1. monoclinic HfO2 (P21/c), S(O)-Ta(Hf), in its lowest form at each charge: HSE06 hybrid DFT (remark: the supercell may bias an open shell's anisotropy; not checked against measurements) lowest principal value of the elastic dipole (positive if it expands the crystal) (charge 0) -3.8 eV, middle principal value of the elastic dipole (positive if it expands the crystal) (charge 0) 4.7 eV, highest principal value of the elastic dipole (positive if it expands the crystal) (charge 0) 19.3 eV
2. hafnon (HfSiO4), F(O)-Si(Hf), in its lowest form at each charge: DD-r2SCAN (remark: the supercell may bias an open shell's anisotropy; not checked against measurements) lowest principal value of the elastic dipole (positive if it expands the crystal) (charge 0) -2.0 eV, middle principal value of the elastic dipole (positive if it expands the crystal) (charge 0) 6.1 eV, highest principal value of the elastic dipole (positive if it expands the crystal) (charge 0) 6.8 eV